DFT results

## Ga2AlN3 (No. 44), uniaxial [010] strain of +2%
PET-OMat-S (machine-learned potential) results
strain energy: 4.128 meV per atom
σ_uniaxial (tensile > 0): 5.673 GPa

## W2Se3Te (No. 156), biaxial ε∥ = +3%, (0001) plane
rev-vdW-DF2 results
a-axis lattice constant: 3.460 Å
c lattice constant: 13.17 Å
mass density: 8.907 g/cm3
avg. NN distance rNN: 2.602 Å
minimum first-shell distance around Te: 2.732 Å
largest Te–ligand distance in the first coordination shell: 2.732 Å

## CuIn2Te4 (No. 82), biaxial ε∥ = +1%, (100) plane
SCAN results
density of electronic states g(E) within roughly 0.2 eV on either side of the Fermi level: 0.506 states/eV per atom

## Cd4Te3Se (No. 215)
Stillinger-Weber (force field) results
remark: without LO-TO splitting
ω_max(Γ): 228 cm-1